an isolated Co adatom on single-layer MoSe2 (adsorbed without reacting with the surface) was studied in r²SCAN+rVV10 (remark: this method missed its lab check), where its binding energy against the free atom (positive if bound) equals 1.99 eV.

The reaction H2O(g) → O(surface) + H2(g) on germanium (100) surface, initially bare with p(2×2) buckled dimers, with 3.1 × 10¹⁴ O atoms/cm² adsorbed (in-plane supercell area: 1.28 nm2) was studied in RPBE//r²SCAN+rVV10 (remark: r2SCAN+rVV10 missed its lab check on metals; a rebuilt layer, which a real surface needn't reach), where its mean reaction energy (from zero up to this coverage) equals 0.12 eV.